Computed values

When the reaction CH3OH* → CH3O* + H* on Al-terminated RuAl(100) is calculated with RPBE//rev-vdW-DF2, the activation barrier relative to the adsorbed reactant is 0.42 eV and the energy of the activated complex relative to the reactant in the gas phase is 0.12 eV.
We ran CCSD(T)//ωB97X-D3(BJ) on gaseous Si(nPr)Cl2 (name: dichloro(propyl)silicon) and found that its adiabatic electron affinity (AEA) is 2.24 eV.
When reacted PCl3 (split into ClP (on O and Ru) and 2 × Cl (on Ru)) on Ru(0001)-p(2×2)-O (θ = 1/4, hcp sites) (coverage 0.99 × 10¹⁴ cm⁻²) is calculated with r²SCAN on r²SCAN+rVV10 geometries (remark: other products may be lower), the adsorbate-modified work function is 5.48 eV.
When interstitial O in amorphous In-Ga-Zn oxide (In:Ga:Zn = 5:1:6) (charge -1, with O bonded to In at 2.10 Å, In at 2.17 Å) is calculated with r2SCAN (remark: a learned potential made the glass), the net charge on that O (Bader partitioning) is -0.95 e.
We ran transition-state theory on CCSD(T)//PBE0-D3(BJ) on the gas-phase reaction SiH2I2 → SiI2 + H2 (remark: not checked against measurements) and found that its log10[k∞(200 °C)/s⁻¹] is -15.7, its log10[k∞(300 °C)/s⁻¹] is -10.5 and its log10[k∞(400 °C)/s⁻¹] is -6.9.
We ran r²SCAN-D4/SMD//B3LYP-D4 on Sc–O bond cleavage in Sc(OH)F(H2O)-OSc(OH)2(H2O) (a cluster model of Sc2O3) by HF in aqueous solution (extra explicit waters: 3, etchant: 1 M, path: new group binds to the metal first) (remark: this method missed its lab check; the metal has fewer neighbors than in many solids, so may react far more easily than its film; the metal may hold too few waters; ωB97M-V's barriers on metals are below measured ones; forms with a further bridge, which can be much lower, were left out) and found that its ΔG‡(25 °C, largest rise from reactants or any earlier minimum) is 41.0 kJ mol⁻¹ and its decadic logarithm of the Eyring–Polanyi rate per bond in s⁻¹ at 25 °C with etchant at 1 mol dm⁻³ is 5.6.
We ran PBEsol on HSE06 geometries on interstitial Ga in wurtzite GaN (P63mc) (charge +2, spin 1/2, about C3v symmetry, nucleus: N with 5 Ga at 1.95 to 2.23 Å, 1.95 Å from the atom with the most spin, mean of 3 alike) and found that its a_iso(¹⁴N) is 34.9 MHz, its nitrogen-14 anisotropic hyperfine parameter (A∥ − a)/2 is 3.03 MHz, its C_Q(¹⁴N) is 0.70 MHz and its spin density integrated over the atom's Voronoi cell is 0.068 electrons.
We ran HSE06 on r²SCAN geometries on a Ga atom (bonded to 4 O; 2.82 Å from the defect) at interstitial H (charge -1; as a hydroxyl; nearest metals Ga at 2.5 Å, In at 2.7 Å, Ga at 2.8 Å, In at 3.1 Å and Ga at 3.3 Å) in amorphous In-Ga mixed oxide with a molar In-to-Ga ratio of 1:1 (remark: such values missed their lab check; a learned potential made the glass; it may ionize in a larger cell; metals trap two of the electrons, and in HSE06 such forms are almost never as stable as charge +1; includes a lasting rearrangement of the glass) and found that its gallium-71 quadrupolar coupling C_Q is -9.7 MHz.
When gaseous ZnHBr (name: bromohydridozinc) is calculated with ωB97X-D3(BJ), the energy of zero-point vibrations is 0.197 eV.
When one CH4 molecule in organosilicate glass (SiCOH) with 25% of its bridges as Si-CH2-Si (Si32C16O48H32 model) (at the bottleneck of one cell, ring of 11 Si, 5 C and 6 O atoms, centered 1.43 Å from the nearest atom of the unperturbed glass, shortest contact H–H 1.79 Å) is calculated with rev-vdW-DF2 on r²SCAN+rVV10 geometries (remark: not checked against measurements; the glass is a bond-switching model), the activation energy for permeation, from the gas phase to the top of the easiest path through the glass is 1.26 eV and the activation energy for diffusion, from the most stable site to the top of the easiest path through the glass is 1.59 eV.
When tetragonal Cr2B (r2SCAN-relaxed structure) is calculated with LAK (remark: the lattice has imaginary phonons at 295 K in one or more functionals), the a-axis ρ₀λ figure of merit in the constant-mean-free-path approximation is 14.6 ×10⁻¹⁶ Ω m², the ρ₀λ product along c (constant mean free path approximation) is 5.72 ×10⁻¹⁶ Ω m² and the product of bulk resistivity and electron mean free path ρ_0λ (constant λ, conductivity averaged over directions) is 9.64 ×10⁻¹⁶ Ω m².
When h-BN-like GaN with 33.3% In substitution on the cation sublattice, layers constrained to be planar (in-plane lattice fixed to that of wurtzite (0001) at 0% biaxial strain, one Ga32In16N48 special quasirandom structure) is calculated with r2SCAN (remark: not checked against measurements), the unit-cell dimension a is 3.304 Å and the c is 5.341 Å.
When CO on the wurtzite ZnO(10-10) facet, hydroxylated with 3.0 terminal and 3.0 bridging OH per nm² and carrying 3.0 H2O per nm² (coverage 0.75 × 10¹⁴ cm⁻², molecular state) is calculated with r²SCAN+rVV10 (remark: not checked against measurements; at best metastable, as a reacted form is lower in r2SCAN+rVV10), the ΔE_ads (negative means binding) is -0.23 eV.
We ran harmonic transition-state theory on rev-vdW-DF2 on the reaction cyclo[CH(SiCl)CHCHCHCH]* → cyclo[CH(Si)CHCHCHCH]* + Cl* on Si-terminated TaSi2(10-12) (remark: this method missed its lab check on barriers) and found that its log10(k_f/s⁻¹) at 200 °C is 8.2, its log10(k_f/s⁻¹) at 300 °C is 8.9, its log10(k_f/s⁻¹) at 400 °C is 9.4 and its 300 °C reverse rate constant per site at unit coverages, log10(k/s⁻¹) is 4.7.
When a near-interface O vacancy with N incorporated in an amorphous Al2O3/bixbyite In2O3(001) stack (0.0 Å away from interface 1, within the bixbyite In2O3) is calculated with HSE06 (remark: one site in one model), the total spin magnetic moment (q = 0) is 1 μB, the distance from the N atom to its nearest bonded neighbor, Al, in the 0 charge state is 1.879 Å, the intrinsic atomic orbital (IAO) partial charge of N in charge state 0 is -0.68 e and the peak single-atom spin from Hirshfeld population analysis, on N, in the 0 charge state is 0.82 μB.
We ran HSE06 on an O vacancy with 2 N replacing 2 neighboring O near the a-SiO2/a-InGaZnO4 interface (model 2) (3.2 Å deep in a-InGaZnO4, measured from interface 1) (remark: one site in one model; the defect moves or rebonds away from this site) and found that its total spin magnetic moment (q = +2) is 0.00 μB.